At the r2SCAN+rVV10 on rev-vdW-DF2 geometries level, an ordered monolayer of the silanetriol C11H26O4Si (O-H* + R-Si(OH)3 → O-Si(OH)2R* + H2O, R = 11-hydroxyundecyl) on α-Al$_{2}$O$_{3}$(0001) (hydroxylated, 15.3 μ-OH/nm²) (remark: not checked against measurements; the silanes aren't cross-linked; a small difference, which magnifies errors) shows a ΔE$_{rxn}$ per additional molecule for a coverage change from 3.41 to 5.11 nm⁻² (exothermic if negative) of -0.1 eV. At the BEEF-vdW on rev-vdW-DF2 geometries level, an ordered monolayer of the sulfonic acid C12H26O3S (R-SO3H → RSO3* + ½ H2, R = dodecyl) on bare Cu(100) surface (remark: not checked against measurements; a small difference, which magnifies errors) shows a ΔE$_{rxn}$ per additional molecule for a coverage change from 3.94 to 4.51 nm⁻² (exothermic if negative) of -2.0 eV and a ΔE$_{rxn}$ per additional molecule for a coverage change from 4.51 to 5.26 nm⁻² (exothermic if negative) of 2.3 eV. At the HSE06-D3(BJ)//r2SCAN+rVV10 level, an inhibitor layer of bis(dimethylamino)dimethylsilane (bound by SiMe2(NMe2)2 + H* → SiC4H12N* + C2H7N) on amorphous SiO$_{2}$ with 4.1 OH/nm² (supercell area of 1.45 nm²) (remark: r2SCAN+rVV10 missed its lab check on layers' densities and losses; one patch of a glass that a learned potential made; the slab has a lower form) shows a ΔE$_{rxn}$ per added molecule, 0 → 0.7 nm⁻² of -1.49 eV, a ΔE$_{rxn}$ per added molecule, 0.7 → 1.4 nm⁻² of -0.83 eV, a ΔE$_{rxn}$ per added molecule, 1.4 → 2.1 nm⁻² of -1.20 eV and a ΔE$_{rxn}$ per added molecule, 2.1 → 2.8 nm⁻² of -0.53 eV.